DFT results

Formula	Space group	System	Functional	Density of states within about 0.4 eV of the Fermi level [states/eV per atom]
Sc<sub>3</sub>YN<sub>2</sub>	No. 194	under 8 GPa	PBEsol	0.658
TaW<sub>3</sub>Se<sub>8</sub>	No. 187	+2% [11-20] uniaxial strain, lateral dimensions fixed	HSE06+D3(BJ)	0.150